Simulation summary

1. amorphous SiO<sub>2</sub> with 4.1 OH per 100 Å² of surface, reaction O-H* + MoO2Cl2 → O-MoO2Cl* + HCl at a full inhibitor layer of (diethylamino)trimethylsilane (bound by SiMe3(NEt2) + H* → SiC3H9* + C4H11N; 2.8 per nm²), less one molecule per cell,, 1.45 nm² surface unit cell, gas-phase pressure of 10 Pa: transition-state theory on r²SCAN+rVV10 (remark: not checked against measurements; one patch of a glass that a learned potential made; the slab has a lower form; with estimated vibrations) Arrhenius activation energy of the surface reaction starting from the adsorbed state at 400 °C 0.78 eV, log10 of the prefactor of the reaction from the adsorbed state in s⁻¹ at 400 °C 13.2, log10 of the rate constant from the adsorbed state in s⁻¹ at 400 °C 7.4, log10(k<sub>rev</sub>/s⁻¹) at 400 °C 9.0, Arrhenius desorption energy E<sub>des</sub> of the gaseous product, T = 400 °C 0.42 eV, log10 of the pre-exponential factor for product desorption in s⁻¹ at 400 °C 15.1